- PdBi3 (Ccce, orthorhombic), no spin: DFT (r2SCAN) theoretical density 11.02 g/cm3, E_coh per atom 2.85 eV per atom, D(EF) 0.446 per eV per atom
- Zr2PbN (P63/mmc, hexagonal): DFT (r2SCAN) theoretical density 9.36 g/cm3, energy above the convex hull of competing phases 44 meV/atom, E_coh per atom 5.85 eV per atom, D(EF) 0.46 per eV per atom
- Gd2MgO2Se2 (R-3m): DFT (r2SCAN) theoretical density 6.71 g/cm3, E_coh per atom 5.73 eV per atom
- CsCr6Te8 (P-3): DFT (PBEsol) theoretical density 6.80 g/cm3, energy above the convex hull of competing phases 114 meV/atom, D(EF) 0.33 per eV per atom
- Mg3FeO4 (I4/mmm, tetragonal): r²SCAN+U theoretical density 4.18 g/cm3, energy above the convex hull of competing phases 14 meV/atom
- Ac4PoTe5 (P21/c, monoclinic): r²SCAN+rVV10 theoretical density 7.69 g/cm3, energy above the convex hull of competing phases 4 meV/atom, E_coh per atom 4.90 eV per atom
- Ag15CuP16N32 (I-4): r²SCANh theoretical density 6.26 g/cm3, energy above the convex hull of competing phases 103 meV/atom
- BS (P-62c): r²SCAN+D4 theoretical density 2.51 g/cm3, energy above the convex hull of competing phases 14 meV/atom